Simulation summary

crystal	symmetry	method	result
C₆BrI₂N₃O₆	C2	HSE06+D3(BJ)	calculated E_g (direct) 3.066 eV; harmonic average of the effective mass of holes over crystal directions 1.687 m₀
NaNi₂AlSe₄	I4̄2m	PBEsol	formation enthalpy -0.5 eV per atom